crystal & symmetry & theory & remark & bulk over shear modulus & longitudinal sound speed [km/s] & transverse sound speed [km/s] & mean sound speed [km/s] & Debye temperature [K] & minimum lattice thermal conductivity [W/(m K)] \\
\hline
Hf$_{4}$NiZn$_{3}$ & P4/mmm & DFT (r2SCAN) & metallic, and in good metals electrons carry most of the heat & 2.68 & 4.08 & 2.04 & 2.28 & 263 & 0.68 \\